Simulation summary

| Formula | Space group | Functional | Result |
|---|---|---|---|
| Cu2ZnSiTe2Se2 | C2 | r²SCAN | elastic constant C46 1.1 GPa |
| Sc2HfVO6 | R3 | r2SCAN+U and HSE06 | elastic constant C15 -2.6 GPa |
| Zn₂MnTe₃ | #9 | r2SCAN+rVV10 and PBEsol+U | elastic constant C44 16.7 GPa; elastic constant C55 17.0 GPa; elastic constant C66 21.4 GPa; elastic constant C15 6.6 GPa; elastic constant C25 -6.0 GPa; elastic constant C35 0.2 GPa |
| EuB₄O₇ | #31 | r2SCAN and HSE06 | elastic constant C44 118 GPa; elastic constant C55 135 GPa; elastic constant C66 131 GPa |
| ZrV₃O₉ | #9 | r2SCAN+U and HSE06 | elastic constant C46 0.6 GPa |
| Mg₂MnWO₆ | #146 | r2SCAN+U and HSE06 | elastic constant C11 267 GPa; elastic constant C12 116 GPa; elastic constant C13 82.3 GPa; elastic constant C33 243 GPa; elastic constant C44 58.8 GPa; elastic constant C14 17.0 GPa |
| K₃TaF₈ | #186 | r²SCAN | elastic constant C11 55.5 GPa; elastic constant C12 29.6 GPa; elastic constant C13 20.0 GPa; elastic constant C33 48.9 GPa; elastic constant C44 14.4 GPa |
| ordered CdTe₀.₅Se₀.₅ | #160 | r2SCAN+rVV10 and r2SCAN | elastic constant C11 70.5 GPa; elastic constant C12 37.6 GPa; elastic constant C13 34.0 GPa; elastic constant C33 74.9 GPa; elastic constant C44 11.7 GPa; elastic constant C14 -5.9 GPa |
| K3Ta3O6(BO3)2 | P-62m | r²SCAN | elastic constant C11 326 GPa; elastic constant C12 121 GPa; elastic constant C13 65.3 GPa; elastic constant C33 343 GPa; elastic constant C44 26.4 GPa |
| Ga₃AsSe₃ | #8 | r2SCAN+rVV10 and r2SCAN | elastic constant C44 34.6 GPa; elastic constant C55 24.8 GPa; elastic constant C66 18.9 GPa; elastic constant C15 -1.8 GPa; elastic constant C25 4.7 GPa; elastic constant C35 -12.5 GPa |
| Li₂B₆O₉F₂ | #9 | r²SCAN | elastic constant C46 -0.5 GPa |
| FeZr₂S₄ | #8 | r2SCAN and PBEsol+U | elastic constant C11 99.5 GPa; elastic constant C12 41.8 GPa; elastic constant C13 50.7 GPa; elastic constant C22 160 GPa; elastic constant C23 31.4 GPa; elastic constant C33 129 GPa |